Simulation summary

compound & system & theory & remark & base-10 logarithm of the desorption rate constant in s⁻¹ at 200 °C & base-10 logarithm of the desorption rate constant in s⁻¹ at 300 °C & base-10 logarithm of the desorption rate constant in s⁻¹ at 400 °C \\
\hline
CH3 adsorbed on Si-terminated NbSi2(10-12) & - & detailed balance with unit sticking on r2SCAN+rVV10//rev-vdW-DF2 & the same calculation in rev-vdW-DF2 missed its lab check on binding energies & -9.0 & -4.5 & -1.4 \\
MoO2(acac)2 adsorbed on Mo(111) & acac: acetylacetonate & detailed balance with unit sticking on rev-vdW-DF2 & this method missed its lab check on binding energies; some starts fell apart, so it may be short-lived & -52.0 & -39.0 & -29.9 \\
CH₃ adsorbed on Si-terminated t-MoSi₂(112) & - & detailed balance with unit sticking on r2SCAN+rVV10//rev-vdW-DF2 & the same calculation in rev-vdW-DF2 missed its lab check on binding energies & -12.3 & -7.3 & -3.9 \\
Ni/Si-terminated NiSi(111) with adsorbed HI & - & detailed balance with unit sticking on rev-vdW-DF2 & this method missed its lab check on binding energies; some starts fell apart, so it may be short-lived & 10.8 & 11.4 & 11.8 \\
c-[C(CH₂CH₃)(SiH₃)CHCHCHCH] adsorbed on CoSi₂(111) with Si termination & - & detailed balance with unit sticking on rev-vdW-DF2 & this method missed its lab check on binding energies & 11.4 & 12.4 & 13.0 \\
cyclo[CH2CH2CH2CHCH] adsorbed on Si-terminated IrSi(011) (axes b < a < c) & - & detailed balance with unit sticking on r2SCAN+rVV10//rev-vdW-DF2 & the same calculation in rev-vdW-DF2 missed its lab check on binding energies & 3.5 & 6.0 & 7.8 \\
SiCl2 adsorbed on Si-terminated TaSi2(10-12) & - & detailed balance with unit sticking on optB88-vdW//rev-vdW-DF2 & the same calculation in rev-vdW-DF2 missed its lab check on binding energies & -3.4 & 0.0 & 2.4 \\
N(CH3)3 adsorbed on Ni-terminated δ-Ni2Si(100) (axes b < a < c) & - & detailed balance with unit sticking on RPBE//rev-vdW-DF2 & the same calculation in rev-vdW-DF2 missed its lab check on binding energies & 11.6 & 12.5 & 13.0 \\
Co/Si-terminated CoSi(100) with adsorbed SiH₂I₂ & - & detailed balance with unit sticking on rev-vdW-DF2 & this method missed its lab check on binding energies; an adsorbate has partly split; some starts fell apart, so it may be short-lived & -9.2 & -4.6 & -1.5 \\
CF₃CHO/Ir(211) & - & detailed balance with unit sticking on rev-vdW-DF2 & this method missed its lab check on binding energies & -1.5 & 1.9 & 4.2 \\
HCHO adsorbed on Rh(111) & - & detailed balance with unit sticking on r2SCAN+rVV10//rev-vdW-DF2 & the same calculation in rev-vdW-DF2 missed its lab check on binding energies; the slab's lower magnetic state isn't used & 3.2 & 5.6 & 7.3 \\
SiF2 adsorbed on Si-terminated C54-TiSi2(111) & - & detailed balance with unit sticking on r2SCAN+rVV10//rev-vdW-DF2 & the same calculation in rev-vdW-DF2 missed its lab check on binding energies & -3.9 & -0.4 & 2.0 \\
HCl adsorption on Ru/Si-terminated CsCl-type RuSi(110) & - & detailed balance with unit sticking on rev-vdW-DF2 & this method missed its lab check on binding energies & 11.9 & 12.2 & 12.4 \\
CoCp(CO)2 adsorbed on Al/Co-terminated CoAl(110) & - & detailed balance with unit sticking on optB88-vdW//rev-vdW-DF2 & the same calculation in rev-vdW-DF2 missed its lab check on binding energies; the program warned about an electronic state & -11.1 & -5.9 & -2.4 \\
C₆H₆/Ru(0001) & - & detailed balance with unit sticking on optB88-vdW//rev-vdW-DF2 & the same calculation in rev-vdW-DF2 missed its lab check on binding energies & -7.0 & -2.9 & -0.1 \\
CpAl(CH₃CH(CH₂)CH₃)2 on Al/Ir-terminated IrAl(110) & - & detailed balance with unit sticking on r2SCAN+rVV10//rev-vdW-DF2 & the same calculation in rev-vdW-DF2 missed its lab check on binding energies & -19.9 & -12.7 & -7.6 \\
ZrCl4 adsorbed on Si-terminated ZrSi2(021) (axes c < a < b) & - & detailed balance with unit sticking on rev-vdW-DF2 & this method missed its lab check on binding energies & 0.9 & 3.8 & 5.8 \\
CpH adsorbed on Al-terminated γ-TiAl(110) & - & detailed balance with unit sticking on optB88-vdW//rev-vdW-DF2 & the same calculation in rev-vdW-DF2 missed its lab check on binding energies & 10.2 & 11.3 & 12.0 \\